1. RuSrGe$_3$ (I4mm), (100)-oriented surface, d$_{slab}$ = 13.3 Å: WC density of states within about 0.2 eV of the Fermi level 0.589 states/eV per atom
2. Nb4Rh5As5 (C2), Pt substituting for Rh (7-fold site), 1 in 10: HSE06 computed widest gap near the Fermi level 1.450 eV, computed gap between filled and empty levels 0.000 eV
3. AgLaMg$_2$ (F$\bar{4}$3m): PBEsol density of states within about 0.4 eV of the Fermi level 0.585 states/eV per atom
4. In$_7$Ir$_3$ (Im$\bar{3}$m), neutral point defect $\mathrm{In_{i}}$, supercell of 40 atoms: HSE06 (remark: doubtful) net spin moment of the cell 1 μB
5. molybdenum diarsenide (C2/m): LDA density of states within about 0.2 eV of the Fermi level 0.368 states/eV per atom
6. OsKOBr$_4$, point defect $\mathrm{Ba_{K}}$ in a sheet, substituted fraction x = 1/4: r2SCAN work function 6.5 eV
7. beryllium dihydride (I$\bar{4}$2d), neutral point defect $\mathrm{V_{H}}$, supercell of 48 atoms: r2SCAN net spin moment of the cell 1 μB, largest spin moment on one atom 0.057 μB
8. Nb$_4$Ti$_4$Ta (Fmm2): r2SCAN mean distance from Ti to its 8 nearest neighbours 2.858 Å
9. WC-type molybdenum monocarbide, point defect $\mathrm{Rh_{Mo}}$, substituted fraction x = 1/18: BEEF-vdW density of states within about 0.4 eV of the Fermi level 0.258 states/eV per atom
10. InClBr$_2$ (C2), free-standing 2D crystal, 1-layer-thick film: HSE06+D3 computed smallest direct gap 4.580 eV
11. Fe5Co6Al (Immm), (001) surface, 6.0 Å film: PBEsol net moment 1.9 μB/atom
12. Ga2S3 (I41md), Ge substituting for Ga, 1 in 16: LDA (remark: doubtful: it includes the strain energy of another functional's geometry) substitution energy 1.9 eV
13. Ga$_4$Zn$_3$Ca$_2$Si (C222), point defect $\mathrm{Sn_{Ga}}$ (site 3 of 3), substituted fraction x = 1/12: r2SCAN lattice constant a 5.902 Å, lattice constant b 5.894 Å, lattice constant c 10.98 Å, mean distance from the doped site to its 5 nearest neighbours 2.707 Å, change in volume per atom 2.578 %
14. Pd$_{15}$Nb$_2$HfSi$_3$ (Cmmm): PET-OMAD-S (machine-learned potential) volume 15 Å³/atom
15. PtSnZrS$_6$ (P3m1), point defect $\mathrm{Ta_{Zr}}$, substituted fraction x = 1/4: r2SCAN+D3(BJ) (remark: doubtful) net spin moment of the cell 0.124 μB, largest spin moment on one atom 0.039 μB
16. Te2Se (R3m), P substituting for Se, 1 in 16: r2SCAN+D3(BJ) substitution energy 1.3 eV
17. A15 AlMo$_3$, point defect $\mathrm{Ti_{Al}}$, substituted fraction x = 1/8: r2SCAN density of states within about 0.4 eV of the Fermi level 0.447 states/eV per atom
18. Zn$_2$SiGeP$_3$Sb (P1): PBEsol (remark: doubtful) mean electronic relative permittivity 13.81, long-wavelength refractive index (mean over directions) 3.717
19. Mo$_6$VNb (Amm2), point defect $\mathrm{Zr_{Nb}}$, substituted fraction x = 1/4: HSE06 density of states within about 0.4 eV of the Fermi level 0.419 states/eV per atom
20. CoRu$_4$Mo (P$\bar{6}$m2), (11$\bar{2}$0)-oriented surface, d$_{slab}$ = 5.4 Å: PET-OMat-S (machine-learned potential) surface energy 2.8 J/m2
21. NiRu$_2$Nb (P4/mmm), point defect $\mathrm{Zr_{Nb}}$, substituted fraction x = 1/8: v2-sregTM density of states within about 0.4 eV of the Fermi level 0.836 states/eV per atom
22. MgCdZn6Se8 (P-4m2): HSE06 computed widest gap near the Fermi level 2.361 eV, computed gap between filled and empty levels 2.361 eV
23. AuAl (P4/nmm): LDA density of states within about 0.2 eV of the Fermi level 0.280 states/eV per atom, mean Fermi velocity 8.163 10⁵ m/s
24. AlMn$_4$C$_2$As (P$\bar{6}$m2), point defect $\mathrm{Zn_{As}}$, substituted fraction x = 1/4: PBEsol density of states within about 0.4 eV of the Fermi level 0.685 states/eV per atom, spin polarisation near the Fermi level -5.47 %, largest spin moment on one atom 1.747 μB
25. Ag$_3$Pt (Pm$\bar{3}$m), point defect $\mathrm{Ga_{Ag}}$, substituted fraction x = 1/24: PET-OMat-S (machine-learned potential) substitution energy -1.0 eV
26. Zr4CoAg (P4/mcc), (101) surface, 6.2 Å film: HISS work function 3.4 eV
27. magnesium boronitride (P4/mmm), neutral point defect $\mathrm{V_{Mg}}$ (5-fold site), supercell of 56 atoms: r2SCAN net spin moment of the cell 2 μB, largest spin moment on one atom 0.390 μB
28. MoTi$_5$Se$_8$ (Pm), middle impurity pair: HSE06 (remark: doubtful: it includes the strain energy of another functional's geometry) interaction energy of the pair (negative for attraction) -0.049 eV
29. HfTiCN (Pmm2), neutral point defect $\mathrm{Ti_{Hf}}$ (next to 2 C and 4 N), supercell of 32 atoms: r2SCAN+SOC density of states within about 0.4 eV of the Fermi level 0.287 states/eV per atom
30. nickel(II) selenide, (110)-oriented film, t ≈ 9 Å, outermost Se atoms replaced with Te: r2SCAN work function 4.6 eV
31. AlIrNbLi (F$\bar{4}$3m): BEEF-vdW computed gap between filled and empty levels 0.107 eV
32. H$_2$CdO$_2$ (Cm), point defect $\mathrm{Ag_{Cd}}$, substituted fraction x = 1/6: MS-B86bl (remark: doubtful: it includes the strain energy of another functional's geometry) substitution energy 2.6 eV